With r2SCAN, we obtain for Ga-doped rocksalt Al0.83Sc0.17N with 33.3% of the cation sites substituted (0 GPa, Al24Ga16Sc8N48 quasirandom supercell, single configuration) (remark: the same calculation in r2SCAN+rVV10 missed its lab check) a total energy difference with respect to the wurtzite phase of 435.5 meV per formula unit.

With PBE0-D3(BJ), we obtain for the gas-phase reaction ScCl2(OSiMe3) → ScCl2 + OSiMe3 a Sc-O internuclear distance to the outgoing ligand in the undissociated reactant of 1.832 angstrom, a sum of Wiberg-Mayer bond orders to the leaving ligand of 1.03, a compliance-based force constant of the bond that breaks of 385 N/m, a Bader fragment charge of the leaving ligand before dissociation of -0.62 e and an electronic dissociation energy to unrelaxed fragments of 557 kJ mol⁻¹.

Calculations on hafnium dioxide (HfO2) (space group P2_1/c) (shear along [-100] on (011) with the remaining stresses relaxed, baddeleyite cell with a < b < c and β = 100°) with r2SCAN yield an effective elastic constant of the slowest sound wave at shear strain γ = 15.8% of 4.4 GPa.

With r²SCAN ΔSCF, we obtain for an In atom (with a share of the trapped electrons; neighbours O at 2.17, 2.23, 2.29 and 2.30 Å; nearest metal Zn at 3.01 Å; 4.04 Å from the defect) at interstitial H (charge -1; as a hydroxyl; nearest metals Ga at 2.3 Å, Zn at 2.4 Å, Zn at 2.7 Å, Ga at 2.8 Å and In at 2.9 Å) in InGaZnO4 in a low-density amorphous state at 5.53 g/cm³ (remark: not checked against measurements; a learned potential made the glass; metals trap two of the electrons, and in HSE06 such forms are almost never as stable as charge +1; without the cell's charged background, about 0.2 eV higher per unit of positive charge) an indium 3d core-level binding energy minus its mean value in the film without defects of -0.21 eV.

With LAK on r²SCAN geometries, we obtain for a Ga atom (bonded to 4 O; 3.69 Å from the defect) at an O vacancy (charge +2; the missing O was bonded to 3 Ga; nearest metals Ga at 1.8 Å, Ga at 2.1 Å, Ga at 2.3 Å, In at 2.8 Å and Ga at 3.3 Å) in amorphous mixed oxide of indium, gallium and zinc in the atomic proportions 1:4:1 (remark: such values missed their lab check; a learned potential made the glass; includes a lasting rearrangement of the glass; the sign means little, as η is near 1) a ⁷¹Ga quadrupolar coupling constant C_Q of 11.2 MHz.

Calculations on crystalline InGaZnO4 (R3m) at a substitutional Be doping level of 1.4×10²¹/cm³ (Zn-site fraction 11.1%) (Ga and Zn ordered into separate layers, periodic impurities in the neutral charge state, lattice vectors from r2SCAN before doping, SOC off) with TASK on r²SCAN geometries (remark: not checked against measurements) yield a doped-to-undoped conduction band velocity ratio at the filling level for one electron per dopant, corrected for supercell band folding of 0.98, an unfolded conduction-band spectral weight at the Fermi level expected for one electron per dopant of 98 %, a Be-derived fraction of the conduction band (CB) at the nominal Fermi level for one electron per impurity of 0.3 % and a wavefunction weight of the undoped conduction band on the replaced atom, at the nominal Fermi level for one electron per impurity atom of 0.8 %.

With HISS, we obtain for O_i defect in amorphous In-Ga-Zn oxide, cation ratio In:Ga:Zn = 2:3:1 (where the defect of charge 0 is a peroxide species, each O coordinated to Ga and In, the first at 1.89 and 2.37 Å, the second at 1.94 and 2.20 Å, respectively) (remark: a learned potential made the glass; not checked against measurements, and a related check on crystals missed; a single hole may be bound too weakly; one site in one model) a correlation energy U including structural relaxation of -0.90 eV.

Calculations on the reaction O-H* + AsH3 → O-AsH2* + H2 on amorphous SiO2 with 4.1 OH per nm² (1.45 nm² cell) with rev-vdW-DF2//r²SCAN+rVV10 (remark: not checked against measurements; one patch of a glass that a learned potential made; the slab has a lower form) yield a ΔE_rxn (separated reactants → adsorbed products) of 0.15 eV, an overall energy change of reaction from isolated reactants to isolated products of 0.23 eV and a reaction energy for desorption of the gaseous product of 0.08 eV.

Calculations on the reaction CH3CH2NHCH3* → CH3CHNHCH3* + H* on Ni/Si-terminated NiSi(111) with RPBE//rev-vdW-DF2 (remark: a much lower path may exist; no saddle was found on the path) yield a top of the proposed energy profile, referenced to the adsorbed reactant of 1.15 eV and a highest energy on the proposed pathway, relative to the vapour-phase reactant of 0.49 eV.

With rev-vdW-DF2, we obtain for K adatom on free-standing monolayer 2H-WSe2 (remark: depends on the cell's size; such values missed their lab check) an acceptor level (-1/0) above E_v of 1.94 eV, an acceptor level (-1/0) below E_c of -0.34 eV and an absolute (0/-1) transition level (vacuum level = 0) of -3.37 eV.

With r2SCAN, we obtain for a P_Al substitutional defect at the Σ3 (112)[1-10] symmetric tilt GB in Al3Sc (L1_2) (one solute per 1.64 nm² of boundary area) (remark: not checked against measurements; the host has moments that may be an artifact; the cut leaves faces that lie above the crystal's plain ones) a ΔW_sep per solute atom (Rice-Wang), as-cleaved solute site, negative for embrittlement of -0.48 eV, a segregation-induced change in ideal work of fracture per unit area, solute staying at its as-cleaved site of -0.05 J/m² and a surface segregation energy from a substitutional site in bulk Al3Sc, solute left at its as-cleaved site (negative if bound) of -1.70 eV.

With HSE06, we obtain for La,Sc-codoped polar orthorhombic (Pca2_1) Hf0.5Zr0.5O2 with La on 3.12% and Sc on 3.12% of the cation sites and compensating vacancies on 1.56% of the O sites (0 GPa, Hf15Zr15LaScO63 quasirandom supercell, single configuration) a mean static relative permittivity at constant strain of 23.3, a clamped static relative permittivity along a (long axis) of 20.4, an ε_22(0), electronic plus ionic, at fixed strain of 24.3 and a static dielectric constant along the polar c axis at fixed strain of 25.1.

Calculations on the gas-phase reaction ZnMe(OH) → ZnMe + OH with a collision-limit estimate on PBE0-D3(BJ) (remark: not checked against measurements) yield an upper bound on log10(k∞/s⁻¹) at 200 °C of -28.5, an upper bound on log10(k∞/s⁻¹) at 300 °C of -20.6 and an upper bound on log10(k∞/s⁻¹) at 400 °C of -15.0.

Calculations on the reaction Ni(CH2CHCH2)(Cp)* → Ni(Cp)* + CH2CHCH2* on Ni-terminated δ-Ni2Si(100) (axes b < a < c) with optB88-vdW//rev-vdW-DF2 (remark: this method puts whole depositions too far uphill) yield a reaction energy E_rxn, non-interacting separate adsorbates of -0.49 eV.

With r²SCAN+rVV10, we obtain for a top Al atom (originally bonded to 5 F) on α-AlF3(11-20) (lateral cell area of 1.39 nm²) a Bader charge of the Al atom of 2.65 e and a d_min(Al–surface) of 1.76 angstrom.

Calculations on SiHOC(CH3)(CHC(CH3)(O))(ads) → SiOC(CH3)(CHC(CH3)(O))(ads) + H(ads) on CoSi2(111) (Si-terminated) with harmonic transition-state theory on r²SCAN+rVV10//rev-vdW-DF2 (remark: the same calculation in rev-vdW-DF2 missed its lab check on barriers) yield a decadic logarithm of the forward rate coefficient in s⁻¹ at 200 °C of 2.0, a decadic logarithm of the forward rate coefficient in s⁻¹ at 300 °C of 4.0, a decadic logarithm of the forward rate coefficient in s⁻¹ at 400 °C of 5.5 and a common logarithm of the rate constant of the back reaction in s⁻¹ per site, at 300 °C and unit coverages of 3.7.